{"formula": "polar Pca2₁ ZrO2 containing Sr on 6.25% of cation sites together with compensating O-site vacancies on 3.12% of O sites", "case": "(111) film, -2% epitaxial strain, one Zr30Sr2O62 SQS supercell", "xc": "r2SCAN+rVV10", "average polar anion displacement relative to the fluorite structure [angstrom]": 0.267}
{"formula": "polar Pca2₁ Hf0.75Zr0.25O2 containing La on 6.25% of cation sites together with compensating O-site vacancies on 1.56% of O sites", "case": "relaxed lattice parameters and positions (zero stress), one Hf23Zr7La2O63 SQS, no configurational averaging", "xc": "r2SCAN+rVV10", "average polar anion displacement relative to the fluorite structure [angstrom]": 0.277}
{"formula": "polar Pca2₁ HfO2 containing La on 6.25% of cation sites together with compensating O-site vacancies on 1.56% of O sites", "case": "(111) film, -1% epitaxial strain, one Hf30La2O63 SQS supercell", "xc": "r2SCAN+rVV10", "average polar anion displacement relative to the fluorite structure [angstrom]": 0.281}